Computed values

| crystal | space group | method | atomic volume [Å³/atom] |
|---|---|---|---|
| Ba₂BiTaO₆ | P4/mmm | DFT-LDA | 15.4 |
| ordered K₀.₅Na₀.₅TaO₃ | P4/mmm | DFT (PBEsol) | 12.5 |